DFT results

compound; space group; case; functional; remark; result
3C-SiC; F-43m; vacancy of Si next to interstitial H, 3C polytype, charge -1, spin 1, about C3v symmetry; DFT-HSE06; "such values missed their lab check; not corrected for spin contamination"; "spin-spin dipolar zero-field splitting parameter D 1909 MHz; unsigned ZFS E value (electron spin dipolar term only) 0.00 MHz"
the reactant complex of the gas-phase protolysis AlF3 + N2H4 → Al(NH2NH)F2 + HF; -; singlet; PBE0-D3(BJ)//ωB97X-D3(BJ); not checked against measurements; enthalpy minus the summed enthalpies of the isolated reactants, all at 298 K -171.2 kJ/mol
gas-phase reaction Co(acac)(cod) → Co(acac) + cod; -; acac: acetylacetonato, cod: 1,5-cyclooctadiene; ωB97M-V//PBE0-D3(BJ); "not checked against measurements; the functionals disagree widely; a ground state's spin is unsure"; "bond dissociation energy at 298 K (as an enthalpy) 194.6 kJ/mol; Gibbs energy change on reaction at 298 K and 1 bar 138 kJ/mol; Gibbs energy change on reaction at 500 K and 1 bar 99 kJ/mol; Gibbs energy change on reaction at 700 K and 1 bar 60 kJ/mol"
polar orthorhombic (Pca21) ZrO2 with Sc on 6.25% of the cation sites and Nb on 6.25% of the cation sites; -; stress-free, one quasi-random Zr28Sc2Nb2O64 cell, uniform polarization reversal with oxygen crossing the cation planes, through Pbcm; r2SCAN+rVV10; not checked against measurements; "barrier height for polarization switching 122.4 meV per formula unit; relative energy of the reversed state (initial state = 0, dopants not redistributed) 0.8 meV per formula unit; ½ΔP on switching, c-axis component 66.8 μC/cm2"
bare (0001) face of ruthenium; -; "bis(ethylcyclopentadienyl)ruthenium adsorbed on a full inhibitor layer of N,N-dimethylaniline (bound by PhNMe2 → C8H10N* + ½ H2; 1.9 per nm²), cell footprint 1.57 nm²"; transition-state theory on rev-vdW-DF2//r2SCAN+rVV10; "not checked against measurements; with estimated vibrations"; "molecular desorption activation energy from the local Arrhenius slope at 250 °C 0.62 eV; log10 of the rate constant for non-dissociative desorption in s⁻¹ at 150 °C 10.8; log10 of the rate constant for non-dissociative desorption in s⁻¹ at 250 °C 12.3"
monoclinic hafnium oxide; -; nitrogen-nitrogen pair (N_i–N_i), charge -2, on the O site with 3 Hf at 2.04 to 2.14 Å, atom: N with 1 N at 1.24 Å and 3 Hf at 2.19 to 2.60 Å, part of the defect; PBEsol ΔSCF on r2SCAN geometries; such values missed their lab check; N 1s XPS chemical shift vs. N on the O site (q = -1) 2.82 eV
Si(001)-(2×1):Cl surface, apart from the reacting sites; -; reaction SiH4(g) → SiH3* + H* (dissociative adsorption) at the two atoms of one dimer (bare Si and bare Si), cell cross-section 2.36 nm² parallel to the surface; transition-state theory on HSE06-D3(BJ)//r2SCAN+rVV10 with a ωB97M-V cluster correction; r2SCAN+rVV10 missed its lab check on barriers; "log10(k/s⁻¹) from the adsorbed state at 800 °C 10.6; log10(k/s⁻¹) from the adsorbed state at 1000 °C 10.9"
reaction BCl2(O2CH)(g) + e⁻ → BCl(O2CH)⁻(g) + Cl(g); -; -; B2GP-PLYP-D3(BJ)//ωB97X-D3(BJ); not checked against measurements; thermodynamic threshold energy at 0 K 3.18 eV
amorphous SiO2 with 4.1 OH per nm²; -; "tricarbonyl(trimethylenemethane)ruthenium adsorbed on a full inhibitor layer of trimethoxy(propyl)silane (bound by Si(nPr)(OMe)3 + H* → SiC5H13O2* + CH4O; 2.8 per nm²), less one molecule per cell,, 1.45 nm² cell"; transition-state theory on ωB97M-V//r2SCAN+rVV10; "not checked against measurements; one patch of a glass that a learned potential made; the slab has a lower form; with estimated vibrations"; "molecular desorption activation energy from the local Arrhenius slope at 250 °C 0.76 eV; log10 of the rate constant for non-dissociative desorption in s⁻¹ at 150 °C 8.4; log10 of the rate constant for non-dissociative desorption in s⁻¹ at 250 °C 10.2; log10 of the rate constant for non-dissociative desorption in s⁻¹ at 350 °C 11.4"
Hf0.5Zr0.5O2:Al (Pca2₁, 6.25% cation-site substitution, 1.56% of O sites vacant for charge balance); -; (111) thin film under -1% epitaxial strain, equal biaxial, one Hf15Zr15Al2O63 SQS supercell, single-domain, Cartesian 1 along the longest lattice vector of the polar cell, 3 along +P with fluorite as the zero of polarization; r2SCAN+rVV10; not checked against measurements; "stiffness matrix element C44 76 GPa; stiffness matrix element C55 51 GPa; stiffness matrix element C66 104 GPa"
beta-gallium oxide; -; substitutional copper impurity at the gallium site, charge 0, spin 1, on the Ga site with 6 O at a mean 2.00 Å, about Cs symmetry, nucleus: Ga with 6 O at 1.94 to 2.08 Å, 3.04 Å from the atom with the most spin, mean of 2 alike; r2SCAN on HSE06 geometries; "the isotropic part lacks core polarization; in a test radical the isotropic part was over 25% off the all-electron value"; "gallium-69 contact hyperfine constant -17.6 MHz; Ga-69 dipolar hyperfine constant A_dip (A∥ = A_iso + 2A_dip) 0.45 MHz"
gaseous [Ga(CF3)3]2; -; -; PBE0-D3(BJ); -; "μ 0.77 D; energy of the highest-lying occupied molecular orbital -9.38 eV; computed energy difference between the LUMO and the HOMO 7.13 eV; zero-point correction 216.5 kJ/mol; molar entropy under standard conditions of pressure, 298 K 809 J/(mol K); harmonic wavenumber of the strongest infrared band 1128 cm-1"
β-Si3N4(0001) with 6.0 NH2 and 6.0 NH per nm²; -; "reaction N-SiH2Cl* + H → N-SiHCl* + H2 (hydrogen abstraction by a radical; following N-H* + SiH2Cl2 → N-SiH2Cl* + HCl; the grafted Si is bonded to one NH of the surface), 1.50 nm² cell"; rev-vdW-DF2//r2SCAN+rVV10; not checked against measurements; "reactant adsorption energy (negative if bound) -0.11 eV; reaction energy after desorption of the gaseous product, relative to the separated reactants -0.78 eV; energy of reaction from isolated reactants to adsorbed products, before any product desorbs -0.83 eV; product desorption energy 0.06 eV"
TiBr4* + H* → TiBr3* + HBr* over the Al-terminated γ-TiAl (110) surface; -; -; harmonic transition-state theory on RPBE//rev-vdW-DF2; "may include the slab's own magnetism; only an estimate, as no saddle converged"; log10 of the backward rate constant in site⁻¹ s⁻¹ at 300 °C and unit coverages 11.0
monoclinic HfO2 (P21/c) alloyed with Si at 6.25% of the metal sites; -; coherent with the (001) plane of the polar phase at 0% biaxial strain, in its own most stable orientation, one SQS supercell (Hf30Si2O64); r2SCAN+rVV10; not checked against measurements; energy above the polar Pca2_1 film -18.6 meV per formula unit
otherwise clean GaN(11-20); -; "reaction CH3* → CH2* + H* (decomposition of an adsorbed fragment; the group's H moves to a surface N atom that is three or more bonds from its site, and its C atom bonds to a surface Ga atom that is two bonds from its site) at two bonded surface atoms (Ga-CH3 and N-H), 1.14 nm² cell"; transition-state theory on rev-vdW-DF2//r2SCAN+rVV10; "r2SCAN+rVV10 missed its lab check on barriers; a structure isn't fully relaxed"; "log10 of the rate coefficient for crossing the barrier, in s⁻¹, at 700 °C 2.4; log10 of the rate coefficient for crossing the barrier, in s⁻¹, at 900 °C 4.2; log10 of the rate coefficient for crossing the barrier, in s⁻¹, at 1100 °C 5.5"